* cubic Ta (tantalum metal) [Im-3m], S_i diffusion, p(S2) = 1 bar, dilute-solution approximation, compound formation neglected: r2SCAN+rVV10 + harmonic transition-state theory on rescaled r2SCAN geometries and vibrations (remark: not checked against measurements; beyond the dilute limit, so only a formal value) log₁₀[Φ/(atoms m⁻¹ s⁻¹)] at 100 °C 16.6, log₁₀[Φ/(atoms m⁻¹ s⁻¹)] at 400 °C 16.9, log₁₀[Φ/(atoms m⁻¹ s⁻¹)] at 800 °C 17.1
* cubic TaC (tantalum monocarbide) [Fm-3m], P_i diffusion, ground state P on a C site with the C atom pushed out, 1 bar each of PH3 and H2, dilute limit, no compound formation: RPBE + harmonic transition-state theory on rescaled r2SCAN geometries and vibrations (remark: not checked against measurements; the small cell strains the interstitial, raising its energy; the small cell strains the saddle, raising its energy; reaching this path from the most stable site may cost more) log₁₀[Φ/(atoms m⁻¹ s⁻¹)] at 100 °C -107.3, log₁₀[Φ/(atoms m⁻¹ s⁻¹)] at 400 °C -49.3, log₁₀[Φ/(atoms m⁻¹ s⁻¹)] at 800 °C -22.3
* cubic PtAl2 (platinum dialuminide) [Fm-3m], B_i diffusion, ground state B on a Pt site with the Pt atom pushed out, 1 bar each of B2H6 and H2, dilute limit, no compound formation: RPBE + harmonic transition-state theory on rescaled r2SCAN geometries and vibrations (remark: not checked against measurements; the lowest interstitial has a host atom off its site, which may take a high barrier to reach; in the undisturbed crystal it would dissolve less, bind to vacancies much more strongly and perhaps move faster; reaching this path from the most stable site may cost more; beyond the dilute limit, so only a formal value) log₁₀[Φ/(atoms m⁻¹ s⁻¹)] at 800 °C 16.0
* hexagonal V2AlC (vanadium aluminum carbide) [P63/mmc], N_i diffusion, fast-diffusion direction, which lies in the (001) plane, NH3/H2 atmosphere at 1 bar per gas, dilute-limit model excluding compound formation: r2SCAN + harmonic transition-state theory (remark: not checked against measurements; one saddle of the network is mostly a move of host atoms, with an assumed prefactor; beyond the dilute limit, so only a formal value) log₁₀[Φ/(atoms m⁻¹ s⁻¹)] at 100 °C -2.4, log₁₀[Φ/(atoms m⁻¹ s⁻¹)] at 400 °C 9.2, log₁₀[Φ/(atoms m⁻¹ s⁻¹)] at 800 °C 14.7
* Co [Fm-3m], P migration by the interstitial mechanism, ferromagnetic, under 1 bar each of PH3 and H2, as if the solution stayed dilute and no compound formed: PBEsol + harmonic transition-state theory on rescaled RPBE geometries and vibrations (remark: not checked against measurements) log₁₀[Φ/(atoms m⁻¹ s⁻¹)] at 100 °C -5.6, log₁₀[Φ/(atoms m⁻¹ s⁻¹)] at 400 °C 7.5, log₁₀[Φ/(atoms m⁻¹ s⁻¹)] at 800 °C 13.8
* hexagonal TaN (tantalum mononitride) [P-62m], C_i diffusion, in its stable configuration C displaces N and occupies its site, along [001], where diffusion is fastest, CH4 and H2 partial pressures of 1 bar each, dilute limit assumed, compound formation neglected: PBEsol + harmonic transition-state theory on rescaled r2SCAN geometries and vibrations (remark: not checked against measurements; the lowest interstitial has a host atom off its site, which may take a high barrier to reach; in the undisturbed crystal it would dissolve less, bind to vacancies much more strongly and perhaps move faster; one saddle of the network is mostly a move of host atoms, with an assumed prefactor; a lower path may have been missed; reaching this path from the most stable site may cost more) log₁₀[Φ/(atoms m⁻¹ s⁻¹)] at 100 °C -74.5, log₁₀[Φ/(atoms m⁻¹ s⁻¹)] at 400 °C -29.2, log₁₀[Φ/(atoms m⁻¹ s⁻¹)] at 800 °C -7.9
* tetragonal NbAl3 (niobium trialuminide) [I4/mmm], P_i diffusion, fast-diffusion direction, which lies in the (001) plane, PH3/H2 atmosphere at 1 bar per gas, dilute-limit model excluding compound formation: r2SCAN + harmonic transition-state theory (remark: not checked against measurements) log₁₀[Φ/(atoms m⁻¹ s⁻¹)] at 100 °C -41.7, log₁₀[Φ/(atoms m⁻¹ s⁻¹)] at 400 °C -12.7, log₁₀[Φ/(atoms m⁻¹ s⁻¹)] at 800 °C 0.9
* tetragonal Ti2N (dititanium nitride) [P42/mnm], S_i diffusion, in its stable configuration S displaces N and occupies its site, along [001], where diffusion is fastest, H2S and H2 partial pressures of 1 bar each, dilute limit assumed, compound formation neglected: r2SCAN+rVV10 + harmonic transition-state theory on rescaled r2SCAN geometries and vibrations (remark: not checked against measurements; the lowest interstitial has a host atom off its site, which may take a high barrier to reach; in the undisturbed crystal it would dissolve less, bind to vacancies more strongly and perhaps move faster; one saddle of the network is mostly a move of host atoms, with an assumed prefactor; reaching this path from the most stable site may cost more; beyond the dilute limit, so only a formal value) log₁₀[Φ/(atoms m⁻¹ s⁻¹)] at 100 °C 12.6, log₁₀[Φ/(atoms m⁻¹ s⁻¹)] at 400 °C 15.5, log₁₀[Φ/(atoms m⁻¹ s⁻¹)] at 800 °C 17.0